| compound | case | functional | remark | result |
|---|---|---|---|---|
| amorphous indium zinc oxide with an atomic In:Zn ratio of 1:2 | Zn atom (neighbours O at 1.93, 2.03, 2.05 and 2.10 Å; H at 1.76 Å; nearest metal In at 3.02 Å; 1.76 Å from the defect) at interstitial H (charge 0; as H on metal; nearest metals Zn at 1.8 Å, Zn at 1.8 Å, In at 3.0 Å, In at 3.1 Å and Zn at 3.2 Å) | HSE06 on r2SCAN geometries | a learned potential made the glass; the structure isn't a minimum in HSE06; the isotropic part lacks core polarization; this form is never the stable one in HSE06 | ⁶⁷Zn isotropic hyperfine parameter A_iso -42.1 MHz; smallest-magnitude ⁶⁷Zn A-tensor principal component -27.4 MHz; ⁶⁷Zn hyperfine coupling Ayy (intermediate-magnitude principal value) -42.0 MHz; largest-magnitude principal component of the zinc-67 hyperfine interaction -56.9 MHz |
| bare Cu(111) surface | (cyclopentadienyl)tris(dimethylamido)hafnium adsorbed on a full inhibitor layer of 1-hexyne (bound by BuCCH → C6H9* + ½ H2; 6.1 per nm²), less one molecule per cell,, surface cell area 1.48 nm² | r2SCAN+rVV10 | - | minimum distance between hydrogen atoms of the molecule and hydrogen atoms of the inhibitors 2.22 Å; elevation of the precursor's Hf above the highest non-hydrogen atom of the undisturbed layer 2.8 Å; net Bader charge on the adsorbed molecule 0.01 e |
| wz-GaN:Ca,Si with 16.7% Ca and 16.7% Si as percentages of all cation sites | stress-free, Ga32Ca8Si8N48 SQS supercell, one configuration | r2SCAN+rVV10 | - | average effective coordination number of N 3.3; mean N bond length 1.905 Å |
| amorphous mixed oxide of indium, gallium and zinc in the atomic proportions 10:1:1 | O atom (bonded to 3 In and 1 Zn; 3.95 Å from the defect) at interstitial H (charge +1; as a hydroxyl; nearest metals Zn at 2.2 Å, In at 2.5 Å, In at 2.6 Å, In at 2.7 Å and In at 2.9 Å) | LAK on r2SCAN geometries | such values missed their lab check; a learned potential made the glass | ¹⁷O quadrupole coupling C_Q (eQV_zz/h) 1.82 MHz |
| loss of one H atom from adsorbed CCHCHCHC(C)CHC to the Ru(0001) surface, leaving CCHC(C)CHCHCC* and H*, at a CN precoverage of 2.0 per nm² | supercell area of 1.02 nm² | rev-vdW-DF2 | this method missed its lab check on clean surfaces' barriers | ETS − EIS, with the adsorbed reactant as initial state 1.50 eV; reverse Ea relative to isolated adsorbed products 1.04 eV; change in transition-state energy from the clean surface, with both energies relative to the gas 0.25 eV |
| Si(100)-(2×1), with one H on each dimer atom | reaction Si-H* + Ru(EtCp)2 → Si-Ru(EtCp)* + EtCpH (Ru(EtCp)2 = bis(ethylcyclopentadienyl)ruthenium) at a full inhibitor layer of butylphosphonic acid (bound by BuPO3H2 + H* → PC4H10O3* + H2; 5.1 per nm²), less one molecule per cell,, 1.18 nm² cell, gas at 10 Pa | transition-state theory on r2SCAN+rVV10 | not checked against measurements; a structure isn't fully relaxed; a surface atom is drawn up, over an unknown barrier; from a constrained structure, not a true saddle; its electronic state is in doubt; other bonds change too; the final products' energy is unknown; with estimated vibrations | log10 of the site-normalized net reaction rate in s⁻¹ at 150 °C, with competing channels neglected -76.8; log10 of the site-normalized net reaction rate in s⁻¹ at 250 °C, with competing channels neglected -62.8; log10 of the site-normalized net reaction rate in s⁻¹ at 350 °C, with competing channels neglected -53.2 |
| amorphous SiO2 surface with an OH density of 4.1 nm⁻² | inhibitor layer of isopropanol (bound by iPrOH → C3H7O* + H*, opening a bond of the surface), surface cell area 1.45 nm² | HSE06-D3(BJ)//r2SCAN+rVV10 | r2SCAN+rVV10 missed its lab check on layers' densities and losses; one patch of a glass that a learned potential made; sensitive to the site; the slab has a lower form; this layer may not form | mean reaction energy of the molecules added between 0 and 0.7 per nm² -1.41 eV |
| SH occupying one selenium site in suspended monolayer InSe | - | HSE06 hybrid DFT | a carrier spreads over the cell; such sites, shapes and spins missed their lab check | total spin moment, charge state 0 1 Bohr magnetons |